{"compound": "tetragonal BaMg2AgSi (100) surface", "space_group": "I4mm, tetragonal", "system": "4.5 Å thick film", "method": "DFT (LDA)", "mean density of states in a window of roughly ±0.2 eV centred on EF [states/eV per atom]": 0.507}